Computed values

Ag2 Si3 Y3 [Cmcm, #63] by r²SCAN => 4d-projected electron count per Y site in the occupied bands 2.2, occupied Y 4d band center relative to the Fermi level -2.49 eV, 4d-projected electron count per Ag site in the occupied bands 9.7, occupied Ag 4d band center relative to the Fermi level -5.83 eV, 3p-projected electron count per Si site in the occupied bands 3.2, occupied Si 3p band center relative to the Fermi level -3.01 eV